We ran PBE0 on KZrF5 [P21/c] and found that its static relative permittivity is 5.7.
When monoclinic ZrGd2O5 [#15] is calculated with r2SCAN, with HSE06's ε∞, the static relative permittivity is 28.9.